First-principles data

formula, symmetry, method, imaginary part of the interband dielectric function at 3 eV, imaginary part of the interband dielectric function at 5 eV
Y3NS2, Immm, DFT-r2SCAN, 1.6, 4.8